Simulation summary

At the DD-PBE0 on HSE06 geometries level, a V_B center in h-boron nitride (P63/mmc) (at the measured lattice, charge -2, spin 1/2, about Cs symmetry, nucleus: B with 3 N at 1.44 to 1.46 Å, 3.8 Å from the atom with the most spin, mean of 2 alike) shows a ¹¹B Fermi contact term A_iso of 4.72 MHz, a ¹¹B anisotropic hyperfine constant b (A∥ = a + 2b) of 0.70 MHz, a boron-11 quadrupole coupling constant (QCC) of 3.70 MHz and a spin density integrated over the atom's Voronoi cell of 0.003 electrons.